Calculations on a regular As-As bond with added 2 H near the interface of Al2O3 on As-terminated In0.5Ga0.5As(001) (top interface Al2O3/In0.5Ga0.5As(001) with As termination, no. 1, 1.2 Å on the In0.5Ga0.5As side) with HISS (remark: one site in one model; includes a wider rearrangement of the stack; the same calculation in HSE06 missed its lab check) yield a transition level above valence band of In0.5Ga0.5As (+2/0) of 0.56 eV.